BaZn$_2$O$_3$ (Immm); r2SCAN meta-GGA; κ$_{ph}$,a (300 K, r2SCAN BTE): 4.32 W m⁻¹ K⁻¹; κ$_{lat}$,b (300 K, BTE, r2SCAN): 4.01 W m⁻¹ K⁻¹; κ$_L$ along c at 300 K (r2SCAN-BTE): 3.94 W m⁻¹ K⁻¹; κ-weighted median phonon MFP (r2SCAN, BTE, 300 K): 19.4 nm; isotopically pure average lattice thermal conductivity at 300 K (r2SCAN, BTE): 4.11 W m⁻¹ K⁻¹; four-phonon contribution to the total scattering rate of heat-carrying phonons at 300 K (BTE, r2SCAN): 7.7 %
Ca$_4$OF$_6$ (201) (P4$_2$/nmc); r2SCAN meta-GGA; IP: 5.22 eV